Simulation summary

According to LDA on rescaled PBEsol geometries, the triangular-microfaceted close-packed step (B step) between Ti-terminated (111) terraces of TiN (titanium(III) nitride) (space group Fm-3m) ((332) vicinal, 13.8 Å terraces, step height 1 layer, no reconstruction, 2nd-lowest-energy edge termination (PBEsol, midpoint μ), min. CN = 2 at Ti, N deficit 0.33 atoms/period vs bulk + terraces) (remark: such dipoles came out smaller than the few measured ones) has a dipole moment per step-edge period μ_step (positive for a work function decrease) of 0.493 D.